Simulation summary

[MACE-MPA-0 (machine-learned potential)] Sn₃Ge₈Pb (P3m1), -1.5% biaxial strain in the (11-20) plane: energy relative to the unstrained structure = 3.936 meV/atom, ⟨σ∥⟩ (tension positive) = -1.551 GPa
[PET-MAD-S 1.6 (machine-learned potential)] BaB₂SiSe₆ (P1): incompressibility = 39 GPa
[DFT (PBEsol)] Ba2MgS3 (P-3m1): average volume per atom = 27 Å³/atom
[r2SCAN meta-GGA] MoPtAl₂ (P4/mmm), -3% biaxial strain in the (001) plane, other dimensions held: density of electronic states g(E) within roughly 0.2 eV on either side of the Fermi level = 0.668 states/eV per atom, average electron speed at the Fermi level = 3.293 10⁵ m/s, energy relative to the unstrained structure = 37.45 meV/atom, ⟨σ∥⟩ (tension positive) = -14.78 GPa
[r2SCAN+D3(BJ)] AsNS2F6 (C2/m), at 0.5 GPa: lowest optical-branch frequency at the BZ center (negative for an imaginary mode) = 61.98 cm⁻¹
[r2SCAN meta-GGA] ordered Ta₀.₅Nb₁.₅Au₃ (Amm2): density of electronic states g(E) within roughly 0.4 eV on either side of the Fermi level = 0.665 states/eV per atom, frequency of the highest optical mode at Γ in the computed cell = 200.0 cm⁻¹, mixing energy relative to Nb₂Au₃ and Ta₂Au₃ in the I4/mmm structure = -1.015 meV/atom
[DFT (PBEsol)] CsHHfF₆ (P1): Debye temperature (elastic) = 123.8 K
[optPBE-vdW] YRu₂Cu₂C (P4/mmm): density of electronic states g(E) within roughly 0.2 eV on either side of the Fermi level = 0.734 states/eV per atom
[PET-MAD-S 1.6 (machine-learned potential)] rhombohedral ScCuO₂, -1.2% uniaxial strain along [0001]: isotropic average of the lattice thermal conductivity tensor at room temperature = 23.89 W m⁻¹ K⁻¹, lattice thermal conductivity perpendicular to the c axis at room temperature = 18.51 W m⁻¹ K⁻¹, lattice thermal conductivity parallel to c (300 K) = 34.66 W m⁻¹ K⁻¹, average lattice thermal conductivity of the isotopically pure crystal at room temperature = 24.43 W m⁻¹ K⁻¹
[vdW-DF-C09] ScSi₂NbO₈ (I-4): computed minimum direct band gap = 2.795 eV
[SCAN+rVV10] Ca₂NbO₄ (I4/mmm): ΔEf = -3.1 eV atom⁻¹
[HSE06 hybrid DFT] Ba2V3O9 (P21), +1% biaxial strain in the (001) plane, other dimensions held: net spin moment = 0.1 μB/atom
[r2SCAN+D3(BJ)-ATM] ZnCdGeSe₄ (I-4): mean high-frequency relative permittivity = 6.397, n_avg (long-wavelength limit, mean over directions) = 2.529
[DFT (PBEsol)] Sr₄IrAu (P4/mmm): ΔEf = -0.3 eV atom⁻¹
[r2SCAN meta-GGA] ordered CaCd₁.₅Zn₀.₅O₃ (C2): lowest optical-branch frequency at the BZ center (negative for an imaginary mode) = 61.18 cm⁻¹
[SevenNet-l3i5 (machine-learned potential)] Ti₂VMoC₄ (R3m): incompressibility = 272 GPa
[HISS] CuZn5 (R32): density of electronic states g(E) within roughly 0.2 eV on either side of the Fermi level = 0.140 states/eV per atom, arithmetic mean of the Voigt and Reuss shear moduli = 53.54 GPa, E_VRH = 135.4 GPa, C11 = 153.3 GPa, C12 = 61.86 GPa, C13 = 63.91 GPa
[r2SCAN+D3(BJ)-ATM] ordered NaBeAs₀.₂₅P₀.₇₅ (I4mm): static dielectric constant κ = 12
[SevenNet-0+D3(BJ) (machine-learned potential)] CaAgSb (P63mc): arithmetic mean of the Voigt and Reuss shear moduli = 19.43 GPa, E_VRH = 52.06 GPa, C11 = 90.76 GPa, C12 = 62.43 GPa, C13 = 36.41 GPa, C33 = 60.32 GPa
[DFT (PBEsol)] HfSn₅Se₁₂ (C2): average volume per atom = 33 Å³/atom
[DFT (PBEsol)] hexagonal close-packed Ir (remark: doubtful): average electron speed at the Fermi level = 5.362 10⁵ m/s
[PET-OMat-S (machine-learned potential)] Cu₂GeSeTe₂ (Cmc2₁): lowest optical-branch frequency at the BZ center (negative for an imaginary mode) = 34.61 cm⁻¹, isotropic average of the lattice thermal conductivity tensor at room temperature = 3.296 W m⁻¹ K⁻¹, average lattice thermal conductivity of the isotopically pure crystal at room temperature = 3.340 W m⁻¹ K⁻¹
[r2SCAN meta-GGA] LiHSe (Ama2): computed VBM–CBM gap = 3.2 eV
[HSE06 hybrid DFT] TaMoPd₂ (Cmmm): density of electronic states g(E) within roughly 0.2 eV on either side of the Fermi level = 0.436 states/eV per atom, average electron speed at the Fermi level = 5.208 10⁵ m/s
[optB86b-vdW] SnSO (P2₁2₁2): density of electronic states g(E) within roughly 0.4 eV on either side of the Fermi level = 0.082 states/eV per atom
[HSE06 hybrid DFT] SrYAu2Zn2 (P-3m1): computed VBM–CBM gap = 0.0 eV
[r2SCAN meta-GGA] ordered TlCl₀.₄Br₀.₆ (C2/m) (remark: doubtful): electron band mass = 0.33 m_e
[PET-OMat-S (machine-learned potential)] B2 NiMn, +3% uniaxial strain along [001]: lowest optical-branch frequency at the BZ center (negative for an imaginary mode) = 239.5 cm⁻¹
[HSE06 hybrid DFT] cristobalite-type BAsO₄ (I-4), -1.2% biaxial strain in the (110) plane: computed minimum direct band gap = 7.315 eV, energy relative to the unstrained structure = 1.785 meV/atom, ⟨σ∥⟩ (tension positive) = -1.649 GPa
[PET-OMAD-S (machine-learned potential)] Ti₂Ru₂CN (Imm2): lowest optical-branch frequency at the BZ center (negative for an imaginary mode) = 107.3 cm⁻¹
[HSE06 hybrid DFT] MoZnB4 (Immm): lowest optical-branch frequency at the BZ center (negative for an imaginary mode) = 77.62 cm⁻¹
[MACE-MPA-0+D3(BJ) (machine-learned potential)] K2BaMo2O8 (R-3m): C44 = 14.40 GPa, ν (Hill average) = 0.328, isotropic aggregate VP = 3.742 km/s, aggregate shear-wave velocity VS = 1.895 km/s, Debye temperature (elastic) = 242.3 K